ωB97M(2)//PBE0-D3(BJ) gives the gas-phase reaction Hf(CF3)(OMe)3 → Hf(CF3)(OMe)2 + OMe (remark: not checked against measurements; a species has a lower, rearranged form) a bond dissociation enthalpy at 298 K of 523.7 kJ/mol.
PBE0-D3(BJ) gives the gas-phase reaction MnCp(CO)2(py) → MnCp(CO)2 + pyridine (py: pyridine) (remark: this method missed its lab check; a ground state's spin is unsure) a bond dissociation enthalpy at 298 K of 113.6 kJ/mol and a reaction entropy at 298 K and 1 bar of 203 J/(mol K).
PBE0-D3(BJ) gives the gas-phase reaction Y(thd)3 → Y(thd)2 + thd (thd: 2,2,6,6-tetramethyl-3,5-heptanedionato) (remark: not checked against measurements; the functionals disagree widely) a bond dissociation enthalpy at 298 K of 505.5 kJ/mol and a reaction entropy at 298 K and 1 bar of 212 J/(mol K).
PBE0-D3(BJ) predicts that the gas-phase reaction In(Me-amd)3 → In(Me-amd)2 + Me-amd (Me-amd: N,N'-dimethylacetamidinato) (remark: not checked against measurements) has a bond dissociation enthalpy at 298 K of 309.1 kJ/mol and a reaction entropy at 298 K and 1 bar of 199 J/(mol K).
ωB97M(2)//PBE0-D3(BJ) predicts that the gas-phase reaction Co(acac)(C2H4)2 → Co(C2H4)2 + acac (acac: acetylacetonato) (remark: not checked against measurements; far from the other functionals; a ground state's spin is unsure) has a bond dissociation enthalpy at 298 K of 282.9 kJ/mol.
PBE0-D3(BJ) predicts that the gas-phase reaction Si(NMe2)3(OSiH3) → Si(NMe2)2(OSiH3) + NMe2 (remark: not checked against measurements) has a bond dissociation enthalpy at 298 K of 398.6 kJ/mol and a reaction entropy at 298 K and 1 bar of 203 J/(mol K).
PBE0-D3(BJ) predicts that the gas-phase reaction TiF(OH)3 → TiF(OH)2 + OH (remark: not checked against measurements) has a bond dissociation enthalpy at 298 K of 430.0 kJ/mol and a reaction entropy at 298 K and 1 bar of 164 J/(mol K).
PBE0-D3(BJ) predicts that the gas-phase reaction MgCl(NCO) → MgCl + NCO (remark: not checked against measurements) has a bond dissociation enthalpy at 298 K of 442.4 kJ/mol and a reaction entropy at 298 K and 1 bar of 154 J/(mol K).
ωB97M-V//PBE0-D3(BJ) predicts that the gas-phase reaction Sc(iBu)3 → Sc(iBu)2 + iBu (remark: not checked against measurements) has a bond dissociation enthalpy at 298 K of 297.5 kJ/mol, a Gibbs energy of reaction at 298 K and 1 bar of 238 kJ/mol, a Gibbs energy of reaction at 500 K and 1 bar of 195 kJ/mol and a Gibbs energy of reaction at 700 K and 1 bar of 153 kJ/mol.
PBE0-D3(BJ) predicts that the gas-phase reaction GaH2(hmds) → GaH2 + hmds (hmds: bis(trimethylsilyl)amido) (remark: not checked against measurements) has a bond dissociation enthalpy at 298 K of 388.5 kJ/mol and a reaction entropy at 298 K and 1 bar of 183 J/(mol K).
r2SCAN-D4//PBE0-D3(BJ) predicts that the gas-phase reaction PMe2(tBu) → PMe2 + tBu has a bond dissociation enthalpy at 298 K of 239.1 kJ/mol.
r2SCAN-D4//PBE0-D3(BJ) predicts that the gas-phase reaction Se(OMe)2 → Se(OMe) + OMe (remark: not checked against measurements) has a bond dissociation enthalpy at 298 K of 221.5 kJ/mol.
CCSD(T)//PBE0-D3(BJ) predicts that the gas-phase reaction MoO2(OMe)2 → MoO2(OMe) + OMe (remark: not checked against measurements) has a bond dissociation enthalpy at 298 K of 403.9 kJ/mol.
PBE0-D3(BJ) predicts that the gas-phase reaction GaH2(OMe) → GaH(OMe) + H (remark: not checked against measurements) has a bond dissociation enthalpy at 298 K of 318.5 kJ/mol and a reaction entropy at 298 K and 1 bar of 119 J/(mol K).
ωB97M(2)//PBE0-D3(BJ) predicts that the gas-phase reaction Zr(MeCp)(NH2)3 → Zr(MeCp)(NH2)2 + NH2 (remark: not checked against measurements) has a bond dissociation enthalpy at 298 K of 399.9 kJ/mol.
CCSD(T)//PBE0-D3(BJ) predicts that the gas-phase reaction Ti(NMe2)3(SH) → Ti(NMe2)3 + SH (remark: not checked against measurements) has a bond dissociation enthalpy at 298 K of 369.4 kJ/mol.